Computed values

compound, space group, functional, remark, enthalpy of mixing ΔH_mix from the P6/mmm end members WO₃ and WS₃ [meV atom⁻¹]
WS₂O, P6/mmm, PBEsol, doubtful: the cell and its end members may not have kept one structure, 1.515
WSO₂, Cmmm, PET-MAD-S 1.6 (machine-learned potential), doubtful: the cell and its end members may not have kept one structure, 256.3